Crystal & Symmetry & System & Theory & Remark & Electron effective mass [electron masses] & expt. \\
\hline
rhombohedral NaN3 & R-3m & - & DFT (r2SCAN) & - & 1.49 & - \\
2H-SnS2 & - & -1.5% biaxial strain in the (0001) plane, other dimensions held & PBE+D3(BJ) & - & 0.36 & - \\
HgCd2S3 & P3m1 & on the lattice of HgZn2S3 & WC & - & 0.07 & - \\
cubic Rb4ClF3 & Pm-3m & - & DFT-PBE & - & 0.49 & - \\
tetragonal ScInN2 & P-4m2 & +1% biaxial strain in the (001) plane & DFT-PBE & - & 0.26 & - \\
cubic B4PN3 & P-43m & - & GFN1-xTB (tight binding) & doubtful & 0.52 & - \\
hexagonal GaBNAs & P-6m2 & - & r2SCAN+rVV10 & doubtful: the gap is so narrow that the bands may be inverted & 0.10 & - \\
tetragonal Al2PSb & P-4m2 & at 1 GPa & PBE+D3 & doubtful & 0.21 & - \\
rock-salt BaS & Fm-3m & -1% biaxial strain in the (001) plane & DFT (r2SCAN) & doubtful & 0.44 & - \\
tetragonal GaAl2As2Sb & I-4m2 & - & DFT-PBEsol & - & 0.07 & - \\
cubic Ca3SbCl3 & Pm-3m & - & DFT-PBEsol & - & 0.42 & - \\
wurtzite ZnO & P6_3mc & -0.75% biaxial strain in the (0001) plane & GLLB-SC & - & 0.24 & unstrained ZnO (P63mc): electron mass 0.27 m_e (mean value) \\
tetragonal MgZn2O3 & I-4m2 & +4.5% uniaxial strain along [001], other dimensions held & PBE+D3(BJ) & - & 0.22 & - \\
trigonal MgCdSe2 & P3m1 & - & DFT-PBE & - & 0.13 & - \\
antifluorite Na2O & - & at 5 GPa & PBE+D3(BJ) & - & 0.35 & - \\
antifluorite Na2Te & - & -2.4% biaxial strain in the (001) plane, other dimensions held & WC & - & 0.22 & - \\